## C16H4Cl4Bi4 [No. 2]
HSE06+D3(BJ) results
remark: doubtful
computed minimum vertical band gap: 0.828 eV

## Ga3In2P5 [No. 44], +1.6% (100) biaxial strain
r²SCAN results
computed energy band gap: 1.2 eV
experiment: Ga0.6In0.4P (alloy, F-43m): optical gap 1.85 eV (approximate, 3.5-4 nm film made by ion implantation on GaP(111), optical absorption)

## SrTe3 [No. 113]
GLLB-SC results
hole conductivity effective mass (directional harmonic mean): 1.125 mₑ

## AlSc3N4 [No. 166]
optB88-vdW results
total energy with respect to the P2/m-ordered phase: -35.77 meV atom⁻¹

## Fe3Ta2Nb [No. 123]
r²SCAN results
density of electronic states g(E) within roughly 0.2 eV on either side of the Fermi level: 0.693 states/eV per atom
spin polarization near the Fermi level: 56.22 %
G_Hill: 76.17 GPa
VRH-averaged elastic modulus E: 202.6 GPa
elastic stiffness constant C11: 311.0 GPa
elastic stiffness constant C12: 142.8 GPa

## Li2TiF6 [P42/mnm], +1.6% biaxial strain in the (100) plane
HSE06 results
computed energy band gap: 6.7 eV

## SnHg2SiAs4 [No. 121]
PET-MAD-S 1.6 (machine-learned potential) results
G_Hill: 25.75 GPa
VRH-averaged elastic modulus E: 67.80 GPa
elastic stiffness constant C11: 81.78 GPa
elastic stiffness constant C12: 50.43 GPa
elastic stiffness constant C13: 50.72 GPa
elastic stiffness constant C33: 87.43 GPa

## CoAgF4 [No. 65]
HSE06 results
computed energy band gap: 1.5 eV

## Ga2Cu2Ba [No. 129]
PBEsol results
remark: without LO-TO splitting
highest Γ-point phonon frequency: 199 cm^-1

## Al7Sb5As2 [No. 160], at p = 3 GPa
HSE06 results
volumetric strain: -4.411 %

## L12 Al3Pu
HSE06 results
remark: not the ground state
volume per atom: 19 A^3/atom

## Ni5Pd2Co5 [No. 12]
PET-OMat-S (machine-learned potential) results
volume per atom: 12 A^3/atom

## As2SO2 [No. 5]
HSE06+D3 results
computed minimum vertical band gap: 3.982 eV
hole conductivity effective mass (directional harmonic mean): 1.050 mₑ

## SrAt2 [No. 164]
rev-vdW-DF2 results
lowest optical phonon frequency at Γ (imaginary shown as negative): 51.02 cm^-1

## V2HfC2 [No. 166]
MACE-MPA-0 (machine-learned potential) results
elastic stiffness constant C44: 74.40 GPa
Hill-averaged Poisson ratio: 0.295
longitudinal acoustic velocity (polycrystalline average): 6.308 km/s
isotropic aggregate V_S: 3.402 km/s
θ_D from the mean sound velocity: 499.6 K

## InCu2BSe4 [No. 40]
PET-OMat-S (machine-learned potential) results
volume per atom: 21 A^3/atom